First-principles data

ordered TbSe0.5S1.5 in Cc, no. 9 | r2SCAN | E_f -1.94 eV/atom
Br6 La1 Na3 in C2, no. 5 | r2SCAN+rVV10 | E_f -1.95 eV/atom
Ag1 Cl6 Cr1 Rb2 in P-3m1, no. 164 | r2SCAN+U | E_f -1.62 eV/atom
B2 Ba1 Ru2 in I4/mmm, no. 139 | r2SCAN | E_f -0.36 eV/atom
Co1 P1 Si1 in Pmn21, no. 31 | PBE | E_f -0.41 eV/atom
Ge1 Zr2 in I4/mcm, no. 140 | r2SCAN | E_f -0.81 eV/atom
F4 K2 Pd1 in C2/m, no. 12 | r2SCAN | E_f -2.39 eV/atom
Br3 Rb1 Sc1 in P63/mmc, no. 194 | r2SCAN+rVV10 | E_f -1.88 eV/atom
S4 Sn1 Y2 in Fd-3m, no. 227 | r2SCAN | E_f -1.79 eV/atom
Pd1 Sb1 Sr2 in Fm-3m, no. 225 | r2SCAN | E_f -0.82 eV/atom
B2 OsSi | PBE | E_f -0.33 eV/atom [experiment: OsSi (P213): formation enthalpy -65.2 kJ/mol, or -0.338 eV/atom (298 K)]
Al3 Sc2 Zr11 in I4/mmm, no. 139 | r2SCAN | E_f -0.21 eV/atom
Na1 Sc1 Te2 in R-3m, no. 166 | r2SCAN+rVV10 | E_f -1.41 eV/atom
K3 Mg1 Na1 O6 Te1 in C2, no. 5 | r2SCAN | E_f -1.84 eV/atom
Cl6 Sn1 Sr2 in Immm, no. 71 | r2SCAN+rVV10 | E_f -2.33 eV/atom
CmBO3 in P21/m | r2SCAN | E_f -3.16 eV/atom
Al2 Cd1 Se4 in Pc, no. 7 | HSEsol | E_f -0.95 eV/atom
ZnIn2S4 in P3m1 | r2SCAN+rVV10 | E_f -0.76 eV/atom
Ba6 O1 Pb2 in P4/mnc, no. 128 | r2SCAN+rVV10 | E_f -1.08 eV/atom
Al1 Ni3 Zn2 in P-3m1, no. 164 | r2SCAN | E_f -0.39 eV/atom
Li2(IO3)2(O2) in P1 | PBEsol | E_f -0.76 eV/atom
CaUTe2 in P4/mmm | PBE | E_f -0.84 eV/atom
double perovskite Sr2YTaO6 | r2SCAN | E_f -3.47 eV/atom
MnB4O7 in F-43m | r2SCAN | E_f -2.28 eV/atom
Li1 Lu1 Sn1 in P63mc, no. 186 | r2SCAN | E_f -0.67 eV/atom
B4 Sc1 Ti1 in P6/mmm, no. 191 | r2SCAN | E_f -1.01 eV/atom
O5 Ti2 V1 in C2/c, no. 15 | r2SCAN+U | E_f -3.04 eV/atom
Rh6 Ti1 V1 in Fm-3m, no. 225 | r2SCAN | E_f -0.55 eV/atom
As1 Cd2 Cl2 in P21/c, no. 14 | PBE | E_f -0.73 eV/atom
CuFeBr4 in P-42c | r2SCAN+rVV10 | E_f -0.61 eV/atom
Cu1 Fe1 O5 Sr2 in P4/mmm, no. 123 | r2SCAN+U | E_f -2.16 eV/atom
Ir3 La1 Sn4 in P4/mmm, no. 123, spin-restricted | r2SCAN | E_f -0.46 eV/atom